Computed values

Q: What does r2SCAN+rVV10 give for NaHAt [P1̄]?
A: The valence-band separation Ev1 − Ev2 is 0.09 eV.

Task: estimate the r2SCAN+rVV10 result for K2Au2P2Se6 [C2/m].
Answer: valence-band separation Ev1 − Ev2 0.17 eV

Task: estimate the r²SCAN result for HfNF [P21/c].
Answer: valence-band separation Ev1 − Ev2 0.00 eV

Task: estimate the r2SCAN+rVV10 result for C₁₁H₁₀N₂O₃ [P2₁/m].
Answer: valence-band separation Ev1 − Ev2 0.00 eV

Task: estimate the r2SCAN+rVV10 result for Rb₂GeOSe₂ [P1̄].
Answer: valence-band separation Ev1 − Ev2 0.05 eV

Task: estimate the r²SCAN result for LiSrAlF6 [P21/c].
Answer: valence-band separation Ev1 − Ev2 0.00 eV

Q: What does r2SCAN+rVV10 give for Rb₃PrAc₂Se₆ [C2/m]?
A: The valence-band separation Ev1 − Ev2 is 0.00 eV.

Task: estimate the r2SCAN+rVV10 result for BaAgAs [I4₁md].
Answer: valence-band separation Ev1 − Ev2 0.26 eV

Task: estimate the r²SCAN result for BaLaAlO4 [P212121].
Answer: valence-band separation Ev1 − Ev2 0.00 eV

Task: estimate the r2SCAN+rVV10 result for K₆Te₂Se [Immm].
Answer: valence-band separation Ev1 − Ev2 0.00 eV

Q: What does r²SCAN give for Nd2W2O9 [P21/c]?
A: The valence-band separation Ev1 − Ev2 is 0.00 eV.

Q: What does r²SCAN give for SrLa4Al4TiO15 [Cmmm]?
A: The valence-band separation Ev1 − Ev2 is 0.00 eV.